r²SCAN+rVV10 with HSE06 band edges gives an Au(110) [Fm-3m]/RbSmS2(10-14) [R-3m] Schottky contact (remark: this method failed a lab check: a barrier's change between two metals on one substrate; 4f levels left out) a ΦBn of 1.03 eV and a ΦBp of 2.06 eV.
r²SCAN+rVV10 gives Im-3m Li(100) on Fm-3m Co2FeAl(100), fit 4 an ideal work of separation of 2.12 J/m², a shortest distance across the interface of 2.52 Å and a work function difference (Li minus Co2FeAl) of -1.27 eV.
r²SCAN+rVV10 gives R-3m Sb2Te3(0001) on Fm-3m Rb2TeCl6(111) an ideal work of separation of 0.225 J/m², a shortest distance across the interface of 3.69 Å and an interface dipole Δ of 0.128 eV.
r²SCAN+rVV10 predicts that Pb(111) in contact with Si-terminated La2SiO5(010) has an equilibrium interfacial distance d0 of 2.48 Å.
r²SCAN+rVV10 gives monolayer GeI2 stacked on monolayer PtO2 an interlayer binding energy of 13.9 meV Å⁻², an interlayer distance d of 3.12 Å and an interface dipole Δ of -0.232 eV.
r²SCAN+rVV10 with HSE06 band edges predicts that the BaMg2As2(0001) [P-3m1]/Ag2SO4(001) [Fddd] heterointerface has a valence band discontinuity ΔEv (positive if higher in BaMg2As2) of 1.67 eV and a conduction band discontinuity ΔEc (positive if higher in BaMg2As2) of 0.0858 eV.
HSE06 with r²SCAN's spin-orbit shift predicts that monolayer MgAl2Se4 stacked on monolayer MoSSe has a calculated band gap Eg of MoSSe of 1.94 eV and a calculated band gap Eg of MgAl2Se4 of 2.10 eV.
r²SCAN+rVV10 predicts that the GeS(001) [Pnma]/Ba3As14(010) [P21/c] interface, coincidence cell 2 has an ideal work of separation of 0.429 J/m², a shortest distance across the interface of 2.54 Å and an interface dipole Δ of -0.100 eV.
r²SCAN+rVV10 predicts that the TaS2(0001) [P63/mmc]/LaYO3(110) [Pnma] interface, coincidence cell 2 has a shortest distance across the interface of 3.07 Å and an interface dipole Δ of 1.74 eV.
r²SCAN+rVV10 gives R-3c AlF3(01-12) on P-31m Li2ZrF6(10-10) an ideal work of separation of 0.948 J/m², a shortest distance across the interface of 1.82 Å and an interface dipole Δ of 2.03 eV.
r²SCAN+rVV10 with HSE06 band edges gives P-6m2 TaN(11-20) on R-3c Fe2O3(0001) (remark: this method failed a lab check: a barrier's change between two metals on one substrate) a ΦBn of 0.903 eV and a ΦBp of 2.54 eV.
r²SCAN+rVV10 with HSE06 band edges predicts that F-43m Li2AgSb(110) on P213 RuGe(110) has a valence band discontinuity ΔEv (positive if higher in Li2AgSb) of 0.375 eV and a conduction band discontinuity ΔEc (positive if higher in Li2AgSb) of 0.491 eV.
r²SCAN+rVV10 with HSE06 band edges gives the AlInP2(100) [P-4m2] [zincblende (110)]/BaTiO3(010) [Amm2] heterointerface a valence band discontinuity ΔEv (positive if higher in AlInP2) of 3.35 eV and a conduction band discontinuity ΔEc (positive if higher in AlInP2) of 2.03 eV.
r2SCAN predicts that the Ge(110)/Ir2Si interface has a specific interfacial energy of 1.25 J/m².
r²SCAN+rVV10 gives ZrSeS on Mo0.75W0.25Te2 (remark: unreliable, as it has next to no gap) an interlayer binding energy of 15.5 meV Å⁻², an interlayer distance d of 3.57 Å and an interface dipole Δ of 0.181 eV.
r²SCAN+rVV10 predicts that Fm-3m K2PtCl6(111) on P63/mmc WSe2(0001) has an ideal work of separation of 0.296 J/m², a shortest distance across the interface of 3.69 Å and an interface dipole Δ of 0.00528 eV.
r²SCAN+rVV10 with HSE06 band edges gives C2/m NiPS3(001) on P63/mmc K3As(0001) a valence band discontinuity ΔEv (positive if higher in NiPS3) of -1.69 eV and a conduction band discontinuity ΔEc (positive if higher in NiPS3) of 0.572 eV.
r²SCAN+rVV10 gives the ScAl3(110) [Pm-3m]/AlAs(110) [F-43m] interface a shortest distance across the interface of 2.62 Å and an interface dipole Δ of -1.25 eV.
r²SCAN+rVV10 gives the TiSi2(111) [Fddd]/TiC(100) [Fm-3m] interface an ideal work of separation of 2.07 J/m², a shortest distance across the interface of 1.81 Å and a work function difference (TiSi2 minus TiC) of -0.0569 eV.
r²SCAN+rVV10 gives R-3m Sb2Te3(0001) on Fm-3m Mg2Si(111) an ideal work of separation of 0.658 J/m², a shortest distance across the interface of 2.87 Å and an interface dipole Δ of 1.27 eV.
r²SCAN+rVV10 with HSE06 band edges gives a MgAg(100) [Pm-3m]/Ga2O3(01-12) [R-3c] Schottky contact (remark: this method failed a lab check: a barrier's change between two metals on one substrate) a ΦBn of 0.153 eV and a ΦBp of 4.48 eV.
r²SCAN+rVV10 gives Pnnm Zr2Se(010) on P-3m1 ZrS2(0001) (remark: this method failed a lab check: work of separation) an ideal work of separation of 1.92 J/m².
r²SCAN+rVV10 predicts that the Cr2AlC(0001) [P63/mmc]/BaSiO3(001) [P212121] interface (remark: this method failed a lab check: work of separation) has an ideal work of separation of 0.829 J/m².
r²SCAN+rVV10 predicts that the Sr2NI(10-14) [R-3m]/CuInSe2(110) [I-42d] interface, coincidence cell 2 has an ideal work of separation of 0.689 J/m², a shortest distance across the interface of 2.11 Å and an interface dipole Δ of -1.92 eV.